DFT results

1. Zr4Ga3Ge [Pmm2], (110) surface: DFT (r2SCAN) surface energy 1.68 J/m²
2. Hf2ZrCo9 [R-3m], (10-14) surface: DFT (r2SCAN) surface energy 2.47 J/m²